First-principles data

Cu3NbSe3Te (space group R3m), sulfur-on-tellurium substitution, 1 in 4
functional: PET-MAD-S 1.6 (machine-learned potential)
substitution energy E_sub: -0.69 eV

NpH3 (space group P-3m1), yttrium-on-neptunium substitution, 1 in 12
functional: LDA
remark: doubtful: it includes the strain energy of another functional's geometry
substitution energy E_sub: -2.48 eV

WCr2 (space group Fd-3m), titanium-on-chromium substitution, 1 in 16
functional: BLYP
remark: doubtful: it includes the strain energy of another functional's geometry
substitution energy E_sub: 0.02 eV

Zr3Co2Ga4 (space group P-6), Mn substituting for Co (next to 3 Ga and 6 Zr), 1 in 6
functional: HSE06
substitution energy E_sub: 1.71 eV

AgAlSnSe4 (space group Imma), antimony-on-selenium substitution (next to 1 Ag, 2 Al and 1 Sn), 1 in 16
functional: HSE06
remark: doubtful: it includes the strain energy of another functional's geometry
substitution energy E_sub: 2.27 eV

Ca2PtNiN (space group P4/mmm), palladium-on-platinum substitution, 1 in 6
functional: SG4
substitution energy E_sub: 0.25 eV

ZrCrNi4 (space group F-43m), tantalum-on-zirconium substitution, 1 in 4
functional: HSE06
remark: not the ground state; doubtful
substitution energy E_sub: 0.90 eV

Ca2Ir4Ga3Al (space group P-4m2), indium-on-gallium substitution (4-fold site), 1 in 12
functional: HSE06
substitution energy E_sub: 0.82 eV